We ran ωB97M-V//ωB97X-D3(BJ) on the gas-phase dissociative ionization e⁻ + SiEtCl3 → SiCl3 + C2H5⁺ + 2 e⁻ (remark: not checked against measurements) and found that its thermochemical threshold energy at 0 K is 11.92 eV.
We ran B2GP-PLYP-D3(BJ)//ωB97X-D3(BJ) on Cl⁻ production by DEA to gas-phase NiCl<sub>2</sub> with NiCl as the neutral fragment (remark: not checked against measurements; spin-contaminated; an electronic state is unsure) and found that its thermochemical threshold energy at 0 K is 0.77 eV.